First-principles data

* AlC3Y3 (space group Pmma), r2SCAN structure, axes b < a < c: DFT-HSE06 (remark: without dispersion, so weakly bound layers or chains may lie too far apart) G/A (ballistic) across (001) 0.199 ×10¹⁵ S/m², G/A (ballistic) across (100) 0.309 ×10¹⁵ S/m², G/A (ballistic) across (010) 0.306 ×10¹⁵ S/m², G/A (ballistic) across (110) 0.347 ×10¹⁵ S/m², G/A (ballistic) across (101) 0.295 ×10¹⁵ S/m², G/A (ballistic) across (011) 0.300 ×10¹⁵ S/m²
* bare W(100) surface, one impact of a neutral 25 eV He atom, incident along the normal, on a line that passes 1.41 Å from W at the top and 1.74 Å from W at the top, slab at 0 K, depths below the host's highest atom, negative above it: r2SCAN molecular dynamics (remark: one trajectory, not a mean) ΔPE at 82.6 fs 3.22 eV, ΔPE at 208.6 fs 2.74 eV
* fluorine substituting for oxygen in amorphous InGaZnO4 with a low density of 4.75 g/cm³, at an O site originally bonded to Ga at 1.83 Å, Ga at 1.85 Å, Zn at 1.90 Å: DFT-r2SCAN (remark: a learned potential made the glass; not checked against measurements; one site in one model; in a larger cell the conduction band may take its electrons) transition level (+1/−1) below E_c -0.60 eV
* 3-hexyne adsorbed on α-cristobalite SiO2(101) with 4.9 single silanols per nm², coverage 0.61 per nm², intact: rev-vdW-DF2//r2SCAN+rVV10 (remark: the same calculation in r2SCAN+rVV10 missed its lab check) ΔE_ads (negative means binding) -0.64 eV
* polar Pca2₁ ZrO2 with anion-site N at 3.12% and charge-compensating O vacancies at 1.56% of the O sites, stress-free, Zr32O61N2 cell, single domain, axis 1 the long one and 3 along the polarization as counted from fluorite: DFT (LDA) (remark: not checked against measurements) e33 piezoelectric coefficient -1.39 C/m², e31 piezoelectric coefficient -0.87 C/m², e32 piezoelectric coefficient -1.50 C/m², e15 piezoelectric coefficient -0.11 C/m², e24 piezoelectric coefficient 0.76 C/m²
* M-phase (P21/c) HfO2 (110) film with 8 layers of metal ions and vacuum on both sides, with 1 × (O replaced by NH) on each face per 38 Å² cell: PBEsol on r2SCAN+rVV10 geometries (remark: not checked against measurements; sensitive to the arrangement of H) unsigned vacuum potential jump ΔV_vac between opposite faces 0.00 eV
* the reaction CH2NH* → CHNH* + H* on Si-terminated NiSi2(111): rev-vdW-DF2 (remark: not checked against measurements) reaction energy E_rxn, non-interacting separate adsorbates 0.43 eV
* an N vacancy near the interface of Si3N4 on the polar faces of GaN, 2.2 Å into the amorphous Si3N4 from interface 2, the N face, (000-1), of GaN against Si3N4, total charge +2, reaction: H in the N vacancy → the vacancy + H on a nearby anion: DFT-r2SCAN (remark: one path at one site in one model; only H's modes are counted; not checked against measurements) vibrational zero-point term in the forward activation barrier for ¹H -0.074 eV, zero-point energy contribution to the forward reaction barrier for deuterium -0.052 eV, change in reverse barrier height due to zero-point energy, H case -0.152 eV, zero-point correction to the reverse barrier with deuterium -0.108 eV, reaction-energy shift from zero-point motion for ¹H 0.079 eV, reaction ZPE change, products minus reactants, with D 0.056 eV
* Ta (space group Im-3m), diffusion of interstitial Ru: optB86b-vdW on r2SCAN geometries (remark: not checked against measurements; a lower path may be missing; activation energies built on it missed their lab check) 3D migration barrier 0.23 eV
* gas-phase reaction Ti(SiH3)(OMe)3 → Ti(SiH3)(OMe)2 + OMe: CCSD(T)//PBE0-D3(BJ) (remark: not checked against measurements) bond dissociation energy at 298 K (as an enthalpy) 441.9 kJ/mol
* Ir (space group Fm-3m), interstitial B: RPBE (remark: not checked against measurements) relative formation energy of B (most stable site = 0) 0.00 eV
* Si(110):H (1 H per top Si), etch step H2O2(g) → H2O (near the surface, with no covalent bond to it) + O (on the site's own Si and its neighbour Si), with the surface's Si-Si parted (the first reaction of H2O2 near the Si-Si back bond of (*Si)(*SiH)2Si(OH)), 1.25 nm² cell: RPBE//r2SCAN+rVV10 (remark: r2SCAN+rVV10 missed its lab check on barriers; another bond may react more easily) activation energy from the adsorbed state 0.76 eV, saddle-point energy relative to the separated-reactant asymptote 0.73 eV, back-reaction barrier 5.06 eV